{"compound": "orthorhombic ZnAlSbTe", "space_group": "Pmn2₁", "method": "r²SCAN, static, by perturbation theory", "powder-averaged static SHG coefficient [pm/V]": 52.59, "maximum static SHG coefficient for parallel polarizations [pm/V]": 72.91}
{"compound": "γ-TeO₂", "method": "r²SCAN, static, by perturbation theory", "powder-averaged static SHG coefficient [pm/V]": 0.58, "maximum static SHG coefficient for parallel polarizations [pm/V]": 0.79}
{"compound": "monoclinic Sc₂O₂(OH)F", "space_group": "Pm", "method": "r²SCAN, static, by perturbation theory", "powder-averaged static SHG coefficient [pm/V]": 4.75, "maximum static SHG coefficient for parallel polarizations [pm/V]": 6.88}
{"compound": "trigonal SrLuOsH₇", "space_group": "P3m1", "method": "r²SCAN, static, by perturbation theory", "powder-averaged static SHG coefficient [pm/V]": 10.98, "maximum static SHG coefficient for parallel polarizations [pm/V]": 14.67}
{"compound": "α-GaPO4", "space_group": "P3121", "method": "r²SCAN, static, by perturbation theory", "powder-averaged static SHG coefficient [pm/V]": 0.65, "maximum static SHG coefficient for parallel polarizations [pm/V]": 0.94}
{"compound": "defect chalcopyrite CdAl₂Te₄", "method": "r²SCAN, static, by perturbation theory", "powder-averaged static SHG coefficient [pm/V]": 35.73, "maximum static SHG coefficient for parallel polarizations [pm/V]": 48.82}
{"compound": "hexagonal Ba₃Ge₄Ta₆O₂₆", "space_group": "P6̄2m", "method": "r²SCAN, static, by perturbation theory", "powder-averaged static SHG coefficient [pm/V]": 0.02, "maximum static SHG coefficient for parallel polarizations [pm/V]": 0.03}
{"compound": "hexagonal CsPb(CO₃)F", "space_group": "P6̄m2", "method": "r²SCAN, static, by perturbation theory", "powder-averaged static SHG coefficient [pm/V]": 5.57, "maximum static SHG coefficient for parallel polarizations [pm/V]": 8.07}
{"compound": "hexagonal CaHCl", "space_group": "P6̄m2", "method": "r²SCAN, static, by perturbation theory", "powder-averaged static SHG coefficient [pm/V]": 1.40, "maximum static SHG coefficient for parallel polarizations [pm/V]": 2.03}
{"compound": "triclinic Nb₂S₃Cl₄", "space_group": "P1", "method": "r²SCAN, static, by perturbation theory", "powder-averaged static SHG coefficient [pm/V]": 9.25, "maximum static SHG coefficient for parallel polarizations [pm/V]": 13.53}
{"compound": "LiCdBS3", "space_group": "P1", "method": "r²SCAN, static, by perturbation theory", "powder-averaged static SHG coefficient [pm/V]": 14.12, "maximum static SHG coefficient for parallel polarizations [pm/V]": 22.93}
{"compound": "hexagonal BN", "space_group": "P6̄m2", "method": "r²SCAN, static, by perturbation theory", "powder-averaged static SHG coefficient [pm/V]": 9.00, "maximum static SHG coefficient for parallel polarizations [pm/V]": 13.04}
{"compound": "cubic Sn₂ClF₃", "space_group": "P2₁3", "method": "r²SCAN, static, by perturbation theory", "powder-averaged static SHG coefficient [pm/V]": 1.72, "maximum static SHG coefficient for parallel polarizations [pm/V]": 2.36}
{"compound": "orthorhombic ZnSiN₂", "method": "r²SCAN, static, by perturbation theory", "powder-averaged static SHG coefficient [pm/V]": 1.73, "maximum static SHG coefficient for parallel polarizations [pm/V]": 2.48}
{"compound": "tetragonal K₂LiNbO₄", "space_group": "I4̄", "method": "r²SCAN, static, by perturbation theory", "powder-averaged static SHG coefficient [pm/V]": 2.04, "maximum static SHG coefficient for parallel polarizations [pm/V]": 2.78}
{"compound": "HgSnS3", "space_group": "C2221", "method": "r²SCAN, static, by perturbation theory", "powder-averaged static SHG coefficient [pm/V]": 29.51, "maximum static SHG coefficient for parallel polarizations [pm/V]": 40.32}